Computed values

HSE06 on r2SCAN+rVV10 geometries run on a free-standing (112) film of 8 cation layers cut from tetragonal (P42/nmc) ZrO2, indexed on a 3.6 × 3.6 × 5.2 Å cell, with 3 × (O replaced by NH) on each face per 37 Å² cell (remark: not checked against measurements; sensitive to the arrangement of H) finished: vacuum-level difference ΔE_vac between the two sides (absolute value) = 0.00 eV, ionization energy shift with respect to the bare film (referenced to the bulk band edge, average of both faces) = -0.72 eV
HSE06 on r2SCAN+rVV10 geometries run on a free-standing (110) film of 6 cation layers cut from tetragonal (P42/nmc) HfO2, indexed on a 3.6 × 3.6 × 5.2 Å cell, with 1 H2O taken up on each face per 26 Å² cell (remark: not checked against measurements; it may have no barrier to the lower form; sensitive to the arrangement of H; only metastable) finished: vacuum-level difference ΔE_vac between the two sides (absolute value) = 0.04 eV
r2SCAN on r2SCAN+rVV10 geometries run on free-standing (01-11) film of 6 cation layers cut from hexagonal (P-3m1) La2O3, 3.9 × 3.9 × 6.1 Å cell setting, 2×1 lateral supercell, uptake of 3 H2O per 55 Å² of each surface (remark: not checked against measurements; sensitive to the arrangement of H) finished: vacuum-level difference ΔE_vac between the two sides (absolute value) = 0.00 eV
r2SCAN on r2SCAN+rVV10 geometries run on freestanding rutile-type GeO2 (P42/mnm) nanosheet with (101) faces and a thickness of 6 cation layers, double-sided adsorption, 2 HCl per side per (2×1) cell of 46 Å² (remark: not checked against measurements; sensitive to the arrangement of H) finished: vacuum-level difference ΔE_vac between the two sides (absolute value) = 0.00 eV